Simulation summary

Task: estimate the PBEsol on HSE06 geometries result for Re on C's site in C [Fd-3m] (charge 0, spin 1/2, about D2d symmetry, nucleus: C with 4 C at 1.52 to 1.55 Å, 3.93 Å from the atom with the most spin, mean of 4 alike).
Answer: isotropic ¹³C hyperfine coupling constant 4.66 MHz, axial component b of the carbon-13 hyperfine tensor (A∥ = a + 2b) 0.86 MHz and atomic spin population (Voronoi partitioning) 0.006 electrons

Q: What does DD-PBE0 on HSE06 geometries give for Be_C in 4H-silicon carbide [No. 186] (4H polytype, charge +3, spin 1/2, on the quasi-cubic site of C, about C1 symmetry, nucleus: C with 4 Si at 1.84 to 1.90 Å, 3.64 Å from the atom with the most spin)?
A: The isotropic ¹³C hyperfine coupling constant is 14.7 MHz, the axial component b of the carbon-13 hyperfine tensor (A∥ = a + 2b) is 2.68 MHz and the atomic spin population (Voronoi partitioning) is 0.026 electrons.